{"compound": "monolayer GaS on a polar monolayer of CuBiP2S6", "system": "√3×√3 on 1×1 cells, rotated by 30°, the polar layer strained to fit", "method": "r2SCAN+rVV10", "remark": "not checked against measurements", "biaxial strain of the CuBiP2S6 layer [%]": -0.89, "magnitude of the electrostatic potential step across a lone CuBiP2S6 layer on this lattice [V]": 0.279, "biaxial strain of the GaS layer [%]": 0.00}